According to rev-vdW-DF2, atomic Br on W(110) (remark: this method missed its lab check on binding energies) has a ΔG_ads (harmonic approximation, 200 °C, 10 Pa) of -2.89 eV, a ΔG_ads (harmonic approximation, 300 °C, 10 Pa) of -2.68 eV and a ΔG_ads (harmonic approximation, 400 °C, 10 Pa) of -2.47 eV.
According to r2SCAN+rVV10//rev-vdW-DF2, adsorbed CH3C(CH2)CH3 on N/Ti-terminated TiN(100) (remark: the same calculation in rev-vdW-DF2 missed its lab check on binding energies) has a ΔG_ads (harmonic approximation, 200 °C, 10 Pa) of 0.43 eV, a ΔG_ads (harmonic approximation, 300 °C, 10 Pa) of 0.67 eV and a ΔG_ads (harmonic approximation, 400 °C, 10 Pa) of 0.91 eV.
According to rev-vdW-DF2, I atom adsorbed on the Al-terminated Al3Ti(110) surface (remark: this method missed its lab check on binding energies) has a ΔG_ads (harmonic approximation, 200 °C, 10 Pa) of -1.73 eV, a ΔG_ads (harmonic approximation, 300 °C, 10 Pa) of -1.53 eV and a ΔG_ads (harmonic approximation, 400 °C, 10 Pa) of -1.33 eV.
At the r2SCAN+rVV10//rev-vdW-DF2 level, Al(CH3CH(CH2)CH3)2Cp adsorbed on Al-terminated Al3Ta(110) (remark: the same calculation in rev-vdW-DF2 missed its lab check on binding energies; some starts fell apart, so it may be short-lived) shows a ΔG_ads (harmonic approximation, 200 °C, 10 Pa) of 0.39 eV, a ΔG_ads (harmonic approximation, 300 °C, 10 Pa) of 0.71 eV and a ΔG_ads (harmonic approximation, 400 °C, 10 Pa) of 1.02 eV.
According to rev-vdW-DF2, Ru(PhEt)(chd) adsorbed on Ru(10-11) (PhEt: ethylbenzene, chd: 1,3-cyclohexadiene) (remark: this method missed its lab check on binding energies) has a ΔG_ads (harmonic approximation, 200 °C, 10 Pa) of -0.78 eV, a ΔG_ads (harmonic approximation, 300 °C, 10 Pa) of -0.49 eV and a ΔG_ads (harmonic approximation, 400 °C, 10 Pa) of -0.20 eV.
According to r2SCAN+rVV10//rev-vdW-DF2, Al(CH3CH(CH2)CH3)2(acac)/NiAl(110) (Al/Ni-terminated) (acac: acetylacetonate) (remark: the same calculation in rev-vdW-DF2 missed its lab check on binding energies) has a ΔG_ads (harmonic approximation, 200 °C, 10 Pa) of 0.22 eV, a ΔG_ads (harmonic approximation, 300 °C, 10 Pa) of 0.57 eV and a ΔG_ads (harmonic approximation, 400 °C, 10 Pa) of 0.93 eV.
At the optB88-vdW//rev-vdW-DF2 level, PtCl2(CO)2/PtSi(011), Si-terminated, axes b < a < c (remark: the same calculation in rev-vdW-DF2 missed its lab check on binding energies; a pose with a barely broken bond is lower; some starts fell apart, so it may be short-lived) shows a ΔG_ads (harmonic approximation, 200 °C, 10 Pa) of -0.50 eV, a ΔG_ads (harmonic approximation, 300 °C, 10 Pa) of -0.24 eV and a ΔG_ads (harmonic approximation, 400 °C, 10 Pa) of 0.03 eV.
According to optB88-vdW//rev-vdW-DF2, CH2CCCCH2 on a ScSi(010) surface terminated by both Sc and Si atoms (indexed with c < a < b) (remark: the same calculation in rev-vdW-DF2 missed its lab check on binding energies) has a ΔG_ads (harmonic approximation, 200 °C, 10 Pa) of -2.09 eV, a ΔG_ads (harmonic approximation, 300 °C, 10 Pa) of -1.81 eV and a ΔG_ads (harmonic approximation, 400 °C, 10 Pa) of -1.53 eV.
At the rev-vdW-DF2 level, AlH3_ads on nickel (111) (remark: this method missed its lab check on binding energies) shows a ΔG_ads (harmonic approximation, 200 °C, 10 Pa) of -1.31 eV, a ΔG_ads (harmonic approximation, 300 °C, 10 Pa) of -1.07 eV and a ΔG_ads (harmonic approximation, 400 °C, 10 Pa) of -0.83 eV.
At the r2SCAN+rVV10//rev-vdW-DF2 level, the Rh(2,4-pentanedionate)3 surface species on (211)-oriented rhodium (acac: acetylacetonate) (remark: the same calculation in rev-vdW-DF2 missed its lab check on binding energies; the slab's lower magnetic state isn't used) shows a ΔG_ads (harmonic approximation, 200 °C, 10 Pa) of -1.85 eV, a ΔG_ads (harmonic approximation, 300 °C, 10 Pa) of -1.50 eV and a ΔG_ads (harmonic approximation, 400 °C, 10 Pa) of -1.16 eV.
According to rev-vdW-DF2, CH3C(CH2)OH_ads on iridium (211) (remark: this method missed its lab check on binding energies) has a ΔG_ads (harmonic approximation, 200 °C, 10 Pa) of -0.75 eV, a ΔG_ads (harmonic approximation, 300 °C, 10 Pa) of -0.47 eV and a ΔG_ads (harmonic approximation, 400 °C, 10 Pa) of -0.19 eV.
According to r2SCAN+rVV10//rev-vdW-DF2, HiPr-amd adsorbed on Al-terminated θ-CuAl2(001) (HiPr-amd: N,N'-diisopropylacetamidine) (remark: the same calculation in rev-vdW-DF2 missed its lab check on binding energies) has a ΔG_ads (harmonic approximation, 200 °C, 10 Pa) of -0.36 eV, a ΔG_ads (harmonic approximation, 300 °C, 10 Pa) of -0.01 eV and a ΔG_ads (harmonic approximation, 400 °C, 10 Pa) of 0.32 eV.
According to optB88-vdW//rev-vdW-DF2, MoBr4 on Si-terminated tetragonal MoSi2(112) (remark: the same calculation in rev-vdW-DF2 missed its lab check on binding energies) has a ΔG_ads (harmonic approximation, 200 °C, 10 Pa) of -1.54 eV, a ΔG_ads (harmonic approximation, 300 °C, 10 Pa) of -1.26 eV and a ΔG_ads (harmonic approximation, 400 °C, 10 Pa) of -0.98 eV.
According to r2SCAN+rVV10//rev-vdW-DF2, cyclo[CH(CH2CH3)CH2CH2CH2CH2] adsorbed on Co(0001) (remark: the same calculation in rev-vdW-DF2 missed its lab check on binding energies) has a ΔG_ads (harmonic approximation, 200 °C, 10 Pa) of 0.36 eV, a ΔG_ads (harmonic approximation, 300 °C, 10 Pa) of 0.62 eV and a ΔG_ads (harmonic approximation, 400 °C, 10 Pa) of 0.87 eV.
According to optB88-vdW//rev-vdW-DF2, CH3Cl(ads) on TaSi2(10-12) with Si termination (remark: the same calculation in rev-vdW-DF2 missed its lab check on binding energies) has a ΔG_ads (harmonic approximation, 200 °C, 10 Pa) of 0.75 eV, a ΔG_ads (harmonic approximation, 300 °C, 10 Pa) of 0.97 eV and a ΔG_ads (harmonic approximation, 400 °C, 10 Pa) of 1.19 eV.
According to r2SCAN+rVV10//rev-vdW-DF2, SiF3I(ads) on CoSi2(111) with Si termination (remark: the same calculation in rev-vdW-DF2 missed its lab check on binding energies) has a ΔG_ads (harmonic approximation, 200 °C, 10 Pa) of 0.87 eV, a ΔG_ads (harmonic approximation, 300 °C, 10 Pa) of 1.11 eV and a ΔG_ads (harmonic approximation, 400 °C, 10 Pa) of 1.34 eV.
At the RPBE//rev-vdW-DF2 level, SiI4 adsorbate on Ni-terminated δ-Ni2Si(100) (lattice axes b < a < c) (remark: the same calculation in rev-vdW-DF2 missed its lab check on binding energies; some starts fell apart, so it may be short-lived) shows a ΔG_ads (harmonic approximation, 200 °C, 10 Pa) of 0.71 eV, a ΔG_ads (harmonic approximation, 300 °C, 10 Pa) of 0.97 eV and a ΔG_ads (harmonic approximation, 400 °C, 10 Pa) of 1.24 eV.
At the rev-vdW-DF2 level, adsorbed HCN on Ni/Si-terminated NiSi(111) (remark: this method missed its lab check on binding energies) shows a ΔG_ads (harmonic approximation, 200 °C, 10 Pa) of -0.83 eV, a ΔG_ads (harmonic approximation, 300 °C, 10 Pa) of -0.56 eV and a ΔG_ads (harmonic approximation, 400 °C, 10 Pa) of -0.29 eV.
According to RPBE//rev-vdW-DF2, AlH2(CH3) adsorbed on Al/Ir-terminated IrAl(110) (remark: the same calculation in rev-vdW-DF2 missed its lab check on binding energies; a bond is so stretched that an adsorbate may be little more than its pieces) has a ΔG_ads (harmonic approximation, 200 °C, 10 Pa) of -2.01 eV, a ΔG_ads (harmonic approximation, 300 °C, 10 Pa) of -1.76 eV and a ΔG_ads (harmonic approximation, 400 °C, 10 Pa) of -1.52 eV.
At the optB88-vdW//rev-vdW-DF2 level, (CH3)3CNH2 adsorbed on Mo/N-terminated β-Mo2N(001) (remark: the same calculation in rev-vdW-DF2 missed its lab check on binding energies) shows a ΔG_ads (harmonic approximation, 200 °C, 10 Pa) of -0.35 eV, a ΔG_ads (harmonic approximation, 300 °C, 10 Pa) of -0.09 eV and a ΔG_ads (harmonic approximation, 400 °C, 10 Pa) of 0.17 eV.
At the RPBE//rev-vdW-DF2 level, MoOBr2 adsorbed on Mo(111) (remark: the same calculation in rev-vdW-DF2 missed its lab check on binding energies) shows a ΔG_ads (harmonic approximation, 200 °C, 10 Pa) of -3.51 eV, a ΔG_ads (harmonic approximation, 300 °C, 10 Pa) of -3.20 eV and a ΔG_ads (harmonic approximation, 400 °C, 10 Pa) of -2.90 eV.
According to r2SCAN+rVV10//rev-vdW-DF2, cyclo[CH2CH2CH2CH2CH2]/RhSi(011) (MnP type, Si termination, axes b < a < c) (remark: the same calculation in rev-vdW-DF2 missed its lab check on binding energies) has a ΔG_ads (harmonic approximation, 200 °C, 10 Pa) of 0.61 eV, a ΔG_ads (harmonic approximation, 300 °C, 10 Pa) of 0.85 eV and a ΔG_ads (harmonic approximation, 400 °C, 10 Pa) of 1.08 eV.
At the RPBE//rev-vdW-DF2 level, Al(CH3)F2(ads) on RuAl(100) with Al termination (remark: the same calculation in rev-vdW-DF2 missed its lab check on binding energies) shows a ΔG_ads (harmonic approximation, 200 °C, 10 Pa) of -0.36 eV, a ΔG_ads (harmonic approximation, 300 °C, 10 Pa) of -0.09 eV and a ΔG_ads (harmonic approximation, 400 °C, 10 Pa) of 0.19 eV.
At the optB88-vdW//rev-vdW-DF2 level, C2H4(ads) on NbSi2(10-12) with Si termination (remark: the same calculation in rev-vdW-DF2 missed its lab check on binding energies) shows a ΔG_ads (harmonic approximation, 200 °C, 10 Pa) of 0.17 eV, a ΔG_ads (harmonic approximation, 300 °C, 10 Pa) of 0.43 eV and a ΔG_ads (harmonic approximation, 400 °C, 10 Pa) of 0.69 eV.